Simulation summary

| compound | symmetry | case | theory | remark | result | measured |
|---|---|---|---|---|---|---|
| HfZrO4 | No. 7 | complex formed by titanium incorporated on the hafnium sublattice and interstitial hydrogen (Ti_Hf–H_i), polar orthorhombic phase, Hf and Zr in alternate (001) planes, charge -3, spin 1, about C1 symmetry, nucleus: Hf with 7 O at 2.04 to 2.28 Å, 3.53 Å from the atom with the most spin | HSE | - | Voronoi spin population of the atom 0.002 electrons; d contribution to the site's PAW-sphere spin magnetisation 0.001 electrons | - |
| the reaction CH3C(CH3)O* → CH3C(CH2)O* + H* on W(110) | - | - | r2SCAN+rVV10//rev-vdW-DF2 | the same calculation in rev-vdW-DF2 missed its lab check | transition-state energy relative to the adsorbed reactant 0.43 eV; TS energy vs. gas-phase reactant -1.83 eV | - |
| dissociation of adsorbed SiBrI3 into SiBrI2* and I* on Si-terminated Mo5Si3(110) | - | - | rev-vdW-DF2 | the barrier may be too low, as DFT didn't follow the whole path | breaking Si-I bond distance at the TS 3.23 Å; transition-state imaginary-mode wavenumber with immobile slab atoms, sign dropped 29 cm⁻¹; Bader charge on the adsorbate in the transition state (net) -0.72 e; ZPE(TS) − ZPE(reactant state) -0.02 eV | - |
| a-Ga-Zn-O (cation ratio Ga:Zn = 2:1) | - | O atom (bonded to 2 Ga and 1 Zn at 1.81 to 1.99 Å) (the lower in coupling of 2 such), pristine structure from quench run 6 | r2SCAN with semicore states | such values missed their lab check; a learned potential made the glass; the sign means little, as η is near 1 | ¹⁷O C_Q -2.51 MHz | - |
| decomposition of adsorbed WOCl4 to adsorbed WCl4 and adsorbed O on silicon-terminated tetragonal WSi2(112) with 12.1 preadsorbed oxygen atoms per square nanometer | - | surface cell area 1.24 nm² | harmonic transition-state theory on rev-vdW-DF2 | this method missed its lab check on clean surfaces' barriers; the surface itself rearranges; it may split as it lands; the barrier may be far too high, as the path may not begin at the reactant's lowest pose; the layer rearranges into a higher form than its reference, and a lower one may exist; may include a further rebuilding of the surface; may be too fast, as any rise to the separated fragments isn't counted | log10 of the forward rate constant in s⁻¹ at 200 °C -11.7; log10 of the forward rate constant in s⁻¹ at 300 °C -7.7; log10 of the forward rate constant in s⁻¹ at 400 °C -4.9 | - |
| CH_ad on the CoAl(110) facet terminated by both Al and Co and already bearing Al(CH3) at a surface density of 7.7 nm⁻² | - | surface cell area 0.91 nm² | rev-vdW-DF2 | this method missed its lab check on clean surfaces | E_f (vs. CH4(g), H2(g)) 1.62 eV; change in adsorption energy relative to the clean surface (positive = weaker binding) 0.74 eV | - |
| bare Ti(0001) | - | reaction WCl5 → WCl4* + Cl* (dissociative adsorption), 1.19 nm² cell | RPBE//r2SCAN+rVV10 | not checked against measurements; its electronic state is in doubt; r2SCAN+rVV10's magnetism here may be an artefact | reaction energy from separated reactants to product -6.12 eV; energy of reaction from isolated reactants to product, at the best site identified -7.29 eV | - |
| Ir | No. 225 | (650)-oriented surface, unreconstructed (110) vicinal | GGA-PBEsol | not checked against measurements | electron work function 5.0 eV | Ir (phase not stated): work function 5.4 eV (value at 0 K, vacuum thermionic emission) |
| a shorted capacitor of tetragonal (P4mm) PbZr0.5Ti0.5O3 (001) between Pd(001) electrodes | - | 16 cation planes thick, ending in (Zr,Ti)O2 below and PbO above, ordered alloy, fcc Pd strained to fit the film, single domain, polarized toward the top interface | PBEsol on r2SCAN+rVV10 geometries | the same calculation in HSE06 missed its lab check; sensitive to the k-mesh; sensitive to spin | EC − EF at the interface that the polarisation points away from 1.53 eV; electron barrier height for polarization directed toward the interface 1.78 eV; φBp at the interface where P points from the electrode into the film 0.86 eV; hole SBH at the interface on the head side of the polarization vector 0.61 eV | - |
| α-Al2O3 | R-3c | Y on Al's site next to a vacancy of O, charge +1, spin 1/2, about C1 symmetry, nucleus: O with 4 Al at 1.85 to 1.99 Å, 1.95 Å from the atom with the most spin | HSE | - | p contribution to the site's PAW-sphere spin magnetisation 0.028 electrons | - |
| wurtzite AlN | No. 186 | complex formed by zinc incorporated on the aluminum sublattice and a nitrogen vacancy (ZnAl–VN), charge -1, spin 1/2, about Cs symmetry, nucleus: N with 4 Al at 1.88 to 1.90 Å, 3.72 Å from the atom with the most spin, mean of 2 alike | HSE | - | a_iso(¹⁴N) 12.5 MHz; axial part b of the ¹⁴N hyperfine interaction (A∥ = a_iso + 2b) 1.32 MHz; CQ(¹⁴N) -0.20 MHz; ηQ 0.85; Voronoi spin population of the atom 0.030 electrons; spin-up minus spin-down s occupation in the atom's PAW sphere 0.004 electrons | - |
| Hf at an Ti site in a-TiSi | - | averaged over sites | PBEsol on r2SCAN geometries | not checked against measurements; a learned potential made the glass | E_sub (vs. bulk Hf and bulk Ti) 0.03 eV | - |
| reaction Ti(CH3CH(CH3)O)3(CH3C(CH3)O)* → Ti(CH3CH(CH3)O)3* + CH3C(CH3)O* on Si/Ti-terminated C54-TiSi2(131) (axes a < b < c) | - | - | rev-vdW-DF2 | this method missed its lab check | transition-state energy relative to the adsorbed reactant 0.77 eV | - |
| Cl(ads) on TaSi2(10-12) (Si termination, Br precoverage 7.9 nm⁻²) | - | surface cell area 1.53 nm² | rev-vdW-DF2 | this method missed its lab check on clean surfaces; the surface itself rearranges; the layer rearranges into a lower form than its reference; may include a further rebuilding of the surface | adsorption energy, with more negative values meaning stronger binding -2.73 eV; change in adsorption energy relative to the clean surface (positive = weaker binding) 0.90 eV | - |
| gaseous Sn(OH)(dmamp) | - | name: (1-dimethylamino-2-methyl-2-propoxo)(hydroxo)tin | binary-encounter-Bethe (BEB) theory on G0W0 levels//ωB97X-D3(BJ) | not checked against measurements | total electron-impact ionization cross section at 70 eV 27.9 Å²; total electron-impact ionization cross section at 100 eV 27.2 Å²; total electron-impact ionization cross section at 200 eV 21.6 Å²; total electron-impact ionization cross section at 500 eV 12.7 Å²; total electron-impact ionization cross section at 1000 eV 7.70 Å² | - |
| wurtzite GaN | - | complex formed by manganese incorporated on the gallium sublattice and interstitial lithium (Mn_Ga–Li_i), charge 0, spin 5/2, about Cs symmetry, nucleus: Mn with 4 N at 1.99 to 2.15 Å and 1 Li at 2.31 Å, part of the defect and with the most spin | r2SCAN on HSE06 geometries | not checked against measurements | manganese-55 quadrupolar coupling constant -43.3 MHz | - |
| Pd at an W site in a-W4N | - | averaged over sites | PBEsol on r2SCAN geometries | not checked against measurements; a learned potential made the glass; only 2 sites gave a value; sites were chosen for an easy hop of the host's atom | binding energy of the solute–V_W pair at neighbouring sites (positive = bound) 0.15 eV; ΔQ relative to W self-diffusion (ΔEm − Eb, vacancy mechanism, Eb > 0 for attraction) -0.36 eV | - |
| pyridine adsorbed on bare Ge(111), with adatoms and rest atoms (2×2) | - | molecular adsorption, coverage 0.60 nm⁻² | r2SCAN+rVV10 | - | shortest N_ads–Ge_surf bond distance 2.04 Å; largest-magnitude change in C-N bond length on adsorption (signed) 0.010 Å | - |
| amorphous Ga-Zn oxide (Ga:Zn = 5:1) | - | Zn atom (bonded to 4 O; 3.41 Å from the defect) at interstitial H (charge -1; as H on metal; nearest metals Ga at 1.6 Å, Ga at 1.7 Å, Ga at 2.8 Å, Ga at 3.0 Å and Ga at 3.1 Å) | r²SCAN | not checked against measurements; a learned potential made the glass; usually not the lowest form at this charge; without the cell's charged background, about 0.2 eV higher per unit of positive charge; with the core hole its sign may differ | Zn 1s binding energy shift in the initial-state approximation, relative to the Zn mean in the pristine film 0.22 eV; initial-state Zn 1s core-level binding energy shift relative to the same atom in the defect-free structure -0.28 eV | - |
| monoclinic ZrO2 | No. 14 | complex formed by niobium incorporated on the zirconium sublattice and scandium incorporated on the zirconium sublattice (NbZr–ScZr), charge -1, spin 1/2, about C1 symmetry, nucleus: Zr with 7 O at 2.06 to 2.27 Å, 3.32 Å from the atom with the most spin | HSE | hardly checked against measurements for such a metal; the isotropic part is numerically unsure by about 3 MHz; the isotropic part lacks core polarization | A(⁹¹Zr) principal value (smallest in magnitude) -3.76 MHz; zirconium-91 principal hyperfine coupling (intermediate in magnitude) -4.13 MHz; largest-magnitude principal value of the ⁹¹Zr hyperfine tensor -5.10 MHz | - |
| gas-phase dissociative ionization e⁻ + GaMe2(SiMe3) → GaMe2⁺ + SiMe3 + 2 e⁻ | - | - | CCSD(T)//ωB97X-D3(BJ) | not checked against measurements | thermochemical threshold Eth(0 K) 8.95 eV | - |
| a-In-Zn-O (cation ratio In:Zn = 1:5) | - | O atom (neighbours Zn at 1.94 Å (which has 4 O), Zn at 1.96 Å (4 O), Zn at 1.96 Å (4 O), Zn at 2.03 Å (5 O)), undefected host, quenched structure no. 5, broadening width 1 eV, energies corrected to reproduce the experimental peak in ZnO | r2SCAN with half a core hole | such values missed their lab check; a learned potential made the glass | oxygen K-edge XAS onset (0.25 Mb cross-section threshold) 532.11 eV; absorption-weighted mean photon energy ⟨E⟩ at the O K edge from 528 to 548 eV 539.00 eV; 1st peak energy in O K-XANES (of 3 peaks) 534.5 eV; photon energy of O K-edge absorption peak 2 of 3 537.3 eV; O K-edge absorption peak energy (3rd of 3 peaks) 543.1 eV | - |
| amorphous 3:1:2 indium-gallium-zinc oxide | - | In atom (neighbours O at 2.13, 2.14 and 2.32 Å; H at 2.38 Å; nearest metal Zn at 2.97 Å; 2.38 Å from the defect) with the most spin in its sphere at an O vacancy holding one H (charge 0; as H on metal; the missing O was bonded to 2 In and 1 Ga; nearest metals Ga at 1.8 Å, In at 2.4 Å, In at 2.5 Å, Ga at 3.1 Å and Zn at 3.2 Å) | r²SCAN | a learned potential made the glass; it may ionize in a larger cell; this form is never the stable one in HSE06 | s-like net spin within the atom's PAW radius 0.212 electrons; p spin population ρp inside the atom's PAW sphere 0.069 electrons; net spin of d character in the atom's projector augmented-wave sphere -0.001 electrons | - |
| dissociation of adsorbed HCHO into adsorbed CH2 and O on Cl-precovered Rh(111) (6.0 Cl atoms per nm²) | - | surface cell area 1.01 nm² | optB88-vdW//rev-vdW-DF2 | not checked against measurements | energy change of the surface reaction, each species adsorbed on its own 0.20 eV | - |
| Ge4SeS3 | No. 2 | carbon incorporated on the germanium sublattice (CGe), ordered alloy, Wyckoff position 2i with 2 S and 1 Se neighbors at an average distance of 2.47 Å | HSE | - | (-/2-) level relative to the valence band maximum 1.34 eV; (-/2-) level's depth below the conduction band minimum 0.30 eV | - |
| additional silver atom in the amorphous GeSe2 matrix | - | +1 charge state, average over supercells | r²SCAN | not checked against measurements; a learned potential made the glass; the guest binds to a flaw of the glass in some cells | overall barrier to travel 10 Å from the most stable position 0.62 eV | - |
| elementary step SiH3Cl* → SiH2Cl* + H* on the Si termination of tetragonal MoSi2(112) at 6.5 nm⁻² Br precoverage | - | surface cell area 1.24 nm² | harmonic transition-state theory on rev-vdW-DF2 | this method missed its lab check on clean surfaces' barriers; the surface itself rearranges; the layer has a lower arrangement that the search missed; the barrier may be too high, as the path starts above the reactants' lowest state; the layer rearranges into a higher form than its reference, and a lower one may exist | log10 of the forward rate constant in s⁻¹ at 200 °C 1.5; log10 of the forward rate constant in s⁻¹ at 300 °C 3.3; log10 of the forward rate constant in s⁻¹ at 400 °C 4.5 | - |
| MgO | Fm-3m | Ti on Mg's site next to a vacancy of O, charge 0, spin 1, about C4v symmetry, nucleus: O with 5 Mg at 2.08 to 2.12 Å and 1 Ti at 2.14 Å, 2.14 Å from the atom with the most spin, mean of 4 alike | r2SCAN on HSE06 geometries | in a test radical the isotropic part was over 25% off the all-electron value | isotropic ¹⁷O HFCC -3.86 MHz; ¹⁷O anisotropic hfi parameter (A∥ − a)/2 -2.65 MHz | - |
| a-In-Zn-O (cation ratio In:Zn = 2:1) | - | In atom (with a share of the trapped electrons; neighbours O at 2.14, 2.15 and 2.22 Å; nearest metal Zn at 2.69 Å; 3.23 Å from the defect) at an O vacancy holding one H (charge -1; as H on metal; the missing O was bonded to 2 In and 2 Zn; nearest metals Zn at 2.1 Å, Zn at 2.2 Å, In at 2.5 Å, In at 2.5 Å and In at 3.2 Å) | LAK on r2SCAN geometries | such values missed their lab check, which had only other elements; a learned potential made the glass; the structure isn't a minimum in HSE06; it may ionize in a larger cell; metals trap two of the electrons, and in HSE06 such forms are almost never as stable as charge +1; includes a lasting rearrangement of the glass | ¹¹⁵In quadrupolar coupling constant C_Q 229 MHz; asymmetry parameter η of the electric field gradient tensor 0.87 | - |
| (Zn, Ta) co-doped SrZrO3 perovskite (1 Zn and 2 Ta on Zr sites per 8 f.u.) | - | most stable configuration found, cell and ions fully relaxed, P-1 symmetry | GGA-PBEsol | not checked against measurements | calculated bandgap 2.5 eV | - |
| amorphous ZrO2 film on amorphous Al2O3 | - | O vacancy (charge 0; 4.1 Å into the amorphous ZrO2 from the interface; nearest its centre are O at 1.7 Å, O at 2.1 Å and O at 2.1 Å) in a stack | PBEsol on HSE06 geometries | atoms' shifts narrowly missed their lab check; one small model of the interface; includes a wider rearrangement of the stack | O 1s ΔBE due to the defect (initial state, single atom, r = 1.7 Å from the defect centre) 0.06 eV; initial-state O 1s BE shift due to the defect for the atom with the lower of 2 distinct values 2.1 Å from its center 0.00 eV; change in O 1s binding energy on introducing the defect (initial-state model, single atom, higher in value of 2 kinds of site 2.1 Å from the defect centre) 0.44 eV; Zr 3d ΔBE due to the defect (initial state, single atom, r = 2.2 Å from the defect centre) -0.08 eV; Zr 3d ΔBE due to the defect (initial state, single atom, r = 2.4 Å from the defect centre) -0.52 eV; Zr 3d ΔBE due to the defect (initial state, single atom, r = 2.5 Å from the defect centre) 0.33 eV | - |
| aqueous cleavage of the Si-C bond of SiF3-CH=CH2 (a cluster model of a low-k film, as made or after a plasma) by HF | - | associative pathway, 3 additional explicit waters, etchant concentration 1 mol/L | DLPNO-CCSD(T)/CBS//B3LYP-D4 plus ωB97M-V/SMD solvation | this method missed its lab check; in ωB97M-V/SMD it lies below a neighboring minimum, so is no barrier from that side | Gibbs free energy of the first transition state (Si-F bond formation and H transfer) relative to the separated reactants at 25 °C 39.1 kJ mol⁻¹ | - |